First-principles data

| Formula | Space group | System | Functional | Result |
|---|---|---|---|---|
| trigonal PtSnS₄ | P3m1 | - | PBE+D3(BJ) | lowest ω_opt(Γ) (< 0 if imaginary) 29.28 cm-1; direction-averaged optical dielectric constant 10.89; isotropically averaged refractive index n(λ → ∞) 3.299 |
| rhombohedral Al₂AsSb | R3m | -1.5% (0001) biaxial strain | PBE+D3 | calculated Eg^dir 0.528 eV |